{"compound": "lone osmium adatom on monolayer WSe2", "method": "r²SCAN+rVV10", "d_min(adatom–Se) at the saddle point of the lowest-energy hopping path [Å]": 2.58, "Δz from the clean surface's topmost atom, at the saddle point of the hop with the lowest activation energy [Å]": 1.93, "net Bader charge at the saddle point of the lowest-energy hopping path [e]": 0.09, "magnitude of the adatom's Hirshfeld magnetic moment (spin only) at the easiest hop's transition state [μ_B]": 3.29}